Within r2SCAN meta-GGA, CoAl (space group Pm-3m, no. 221) (in shear on (110) along [1-11], other stresses relaxed) (remark: run without spin, though a magnetic state lies lower at the highest stress) is found to have a distance between the Co-Co neighbours that the load stretches most (at 17.5% shear strain) of 3.125 Å, a distance between the Co-Co neighbours that the load stretches most (at 21% shear strain) of 3.193 Å, a distance between the Co-Co neighbours that the load stretches most (at 24.5% shear strain) of 3.263 Å, a distance between the Co-Co neighbours that the load stretches most (at 28% shear strain) of 3.333 Å and a distance between the Co-Co neighbours that the load stretches most (at 31.5% shear strain) of 3.397 Å.
Within HSE06 ΔSCF on r²SCAN+rVV10 geometries, a surface Ti atom (bonded to 6 O; 1.5 Å below the adsorbate-free surface's top heavy atom) beside intact adsorbed Hf(NMe2)4 on hydroxylated anatase TiO2(001) surface (4.7 terminal OH/nm²) (coverage 0.78 per nm²) (remark: its lab check passed, but had no case like this; the real surface's full reconstruction is left out; its calibration, in a metal, may not carry over; at best metastable, as a reacted form is lower; less sure, as electrons probably drifted into a level that the hole pulls down; less sure for a transition metal in a compound) is found to have a core-level Ti 2p3/2 binding energy (from the vacuum level of the adsorbate-free surface, calibrated to one measured line) of 463.65 eV.
Co_Al in α-Al2O3 (charge +1, spin 1/2, about C3 symmetry, nucleus: Co with 6 O at 1.86 to 1.90 Å, part of the defect and with the most spin) was studied in DD-PBE0 on HSE06 geometries (remark: transition-metal guests' couplings missed their lab check; the orbital term is left out, and may be large), where its isotropic ⁵⁹Co hyperfine coupling a equals -98.3 MHz and its axial ⁵⁹Co hyperfine coupling b (A∥ = a + 2b) equals 142 MHz.
Within PBEsol on rescaled r²SCAN geometries, an extra B atom in amorphous TiN (mean over cells, without zero-point energy) (remark: not checked against measurements; the glass itself settled at a site, which makes this unsure; a most stable site has a host atom moved to another place, and a lower one may have been missed; an unconverged hop may be higher; for H in metallic glasses such barriers are mostly above the measured ones; a learned potential made the glass) is found to have an activation energy of diffusion of 2.46 eV.
Within r²SCAN ΔSCF on r²SCAN+rVV10 geometries, a W atom (in C6O6W; bonded to 6 C) of reacted W(CO)6 (turned into C6H2NO6W (with NH2 from the slab, on Hf)) on aminated monoclinic HfO2(001), with 3.8 bridging NH2 and 3.8 bridging OH per nm² (coverage 0.95 per nm²) (remark: its lab check passed, but had no case like this; the surface is metastable, as it has a lower form; its calibration, in a metal, may not carry over; other products may be lower; less sure for a transition metal in a compound) is found to have a core-level W 4f7/2 binding energy (from the vacuum level of the adsorbate-free surface, calibrated to one measured line) of 35.87 eV.
Within LAK on r²SCAN geometries, the F-43m InSb host with tellurium incorporated at 3.12% of the antimony lattice positions (4.5×10²⁰ cm⁻³) (periodic array of neutral dopants, at the undoped r2SCAN+rVV10 lattice, no spin-orbit coupling) (remark: not checked against measurements) is found to have a dopant scattering potential for electrons (rms matrix element times cell volume, between states 0.83 Å⁻¹ apart and 0.74 eV from the band edge) of 63 eV Å³.
an intermediate in the gas-phase ligand-exchange reaction RuOF4 + Al(CH3)2Cl → RuOClF3 + Al(CH3)2F (singlet, with both the old and the new bonds) was studied in ωB97X-D3(BJ), where its Ru-F distance (bond that the reaction breaks) equals 2.17 Å, its Ru-F Mayer bond order (bond that the reaction breaks) equals 0.35, its Al-Cl distance (bond that the reaction breaks) equals 2.43 Å, its Al-Cl Mayer bond order (bond that the reaction breaks) equals 0.39, its Ru-Cl distance (bond that the reaction forms) equals 2.34 Å and its Ru-Cl Mayer bond order (bond that the reaction forms) equals 0.81.
Within r²SCAN with a full core hole, an O atom (of a hydroxyl; neighbours Ga at 1.93 Å (which has 4 O), In at 2.21 Å (5 O); H at 0.974 Å; 0.97 Å from the defect) at interstitial H (charge +1; as a hydroxyl; nearest metals Ga at 2.4 Å, Ga at 2.6 Å, In at 2.6 Å, Zn at 2.8 Å and In at 3.3 Å) in a-InGaZnO (In:Ga:Zn = 1:4:1) (1 eV broadening, energy scale calibrated to ZnO's measured peak) (remark: such values missed their lab check; a learned potential made the glass; includes a lasting rearrangement of the glass) is found to have an onset of the O K-edge absorption (where the cross-section reaches 0.25 Mb) of 533.65 eV, a centroid of the O K-edge absorption (over 528 to 548 eV) of 539.31 eV, a peak energy of the O K-edge absorption (1st of 2 peaks) of 535.8 eV and a peak energy of the O K-edge absorption (2nd of 2 peaks) of 545.8 eV.
Within r2SCAN meta-GGA, cleavage through a sheet of V on Ru sites in the (0001) plane of Ru (space group P63/mmc) (3.95 V per nm² or 1 per 4 primitive cells of the plane, neutral cell, cut between atomic planes 2.13 Å apart) (remark: r2SCAN probably overstates the clean faces' magnetism) is found to have a rigid separation energy (at a rigid opening of 2.2 Å) of 5.437 J/m² and a rigid separation energy (rigidly separated, far apart) of 5.971 J/m².
An O atom (of a hydroxyl; neighbours Ga at 1.90 Å (which has 4 O), Ga at 2.01 Å (5 O); H at 1.001 Å; 1.0 Å from the defect) at interstitial H (charge -1; as a hydroxyl; nearest metals Ga at 2.3 Å, Ga at 2.4 Å, Ga at 2.6 Å, Zn at 2.7 Å and Ga at 3.1 Å) in amorphous GaZnO_x (Ga/Zn = 5/1) was studied in r²SCAN ΔSCF (remark: a learned potential made the glass; metals trap two of the electrons; without the cell's charged background, about 0.2 eV higher per unit of positive charge), where its core-level O 1s binding-energy shift (relative to its element's mean in the defect-free film) equals 0.67 eV.
Within LAK on r²SCAN geometries, an O atom (neighbours Ga at 1.85 Å (which has 4 O), In at 2.09 Å (4 O), Zn at 2.10 Å (4 O), In at 2.28 Å (6 O); 3.11 Å from the defect) at an O vacancy holding one H (charge 0; as H on metal; the missing O was bonded to 3 In; nearest metals In at 1.8 Å, In at 2.0 Å, In at 2.2 Å, Zn at 3.1 Å and Zn at 3.3 Å) in low-density amorphous InGaZnO4 (4.75 g/cm³) (remark: a learned potential made the glass; it may ionize in a larger cell; this form is never the stable one in HSE06) is found to have a net s spin on the atom (in its PAW sphere) of 0.006 electrons and a net p spin on the atom (in its PAW sphere) of 0.049 electrons.
Within r2SCAN meta-GGA, Sc dissolved in WC (space group P-6m2, no. 187) (rich limits set by the pure elements or spontaneous vacancies, ignoring other compounds) (remark: this method missed its lab check; may not be converged with the cell's size; this route is in doubt) is found to have an equilibrium activation energy of diffusion by W vacancies, from its most stable site (W-rich) of 9.61 eV and an equilibrium activation energy of diffusion by W vacancies, from its most stable site (C-rich) of 9.15 eV.
Within HSE06 hybrid DFT, an O vacancy near the interface of HfO2/SiO2 on Si(001) (model 2) (0.8 Å into the amorphous SiO2 from interface 1, the upper (001) face of Si against SiO2) (remark: one site in one model; shallow levels aren't counted) is found to have a stable charge across the gap of Si of 0.00 e.
A surface Al atom (bonded to 9 Al, and to C of the adsorbate; 0.2 Å above the adsorbate-free surface's top heavy atom; one of 2 alike) beside intact adsorbed CF2 on clean (111) surface of aluminum (coverage 0.91 per nm²) was studied in PBEsol ΔSCF on r²SCAN+rVV10 geometries (remark: its lab check passed, but had no case like this; at best metastable, as a reacted form is lower), where its core-level Al 2p3/2 binding energy (from the Fermi level, calibrated to one measured line) equals 72.63 eV and its core-level Al 2p3/2 binding-energy shift (relative to the substrate's own line) equals -0.02 eV.
The etch step (*Si)SiF3 + HCl(g) → *SiH + SiClF3(g) (HCl breaking the last Si-Si back bond; once the site has reacted with 2 HF) on H-Si(110) surface with each top Si atom singly terminated (1.25 nm² cell) was studied in rev-vdW-DF2//r²SCAN+rVV10 (remark: r2SCAN+rVV10 missed its lab check on barriers; a lower path may exist; may include the relief of strain in an etched pit), where its reverse barrier (from the adsorbed products) equals 4.56 eV.
silicon–carbon bond scission by the NH2O⁻ ion in water for SiC or SiCO modeled as the cluster SiF3-CH2SiH3 (3 further explicit waters, etchant at 1 mol/L, associative path) was studied in DLPNO-CCSD(T)/CBS//B3LYP-D4 plus ωB97M-V/SMD solvation (remark: this method missed its lab check), where its Gibbs energy barrier at 25 °C (largest rise from the reactants or any minimum reached first, even off the path) equals 139.2 kJ/mol and its log10 of the Eyring rate per bond in s⁻¹ (25 °C, 1 mol/L of etchant) equals -11.6.